First-principles data

Formula, Method, Remark, Nearest-neighbor Co distance at the saddle point of the minimum-barrier hop [Å], "Saddle-point height over the outermost atom of the clean surface, lowest-energy hopping path [Å]", Bader charge in the transition state (TS) of the easiest hop [e], Hirshfeld spin moment (absolute value) of the diffusing adatom at the top of the lowest hopping barrier [Bohr magnetons]
"single Cr adatom on bare CoSi2(111), ending in a Si-Co-Si trilayer", r2SCAN+rVV10, functionals disagree on its spin, 2.43, 1.65, 0.67, 4.32